{"formula": "(110) TiSnS4 surface", "sg": "Imma", "case": "10.0-Å-thick slab", "xc": "DFT-PBEsol", "E_vac − E_CBM [eV]": 5.37}
{"formula": "(11-20) In3PAsSb surface", "sg": "P3m1", "case": "4.4-Å-thick slab", "xc": "PBE+D3", "E_vac − E_CBM [eV]": 3.46}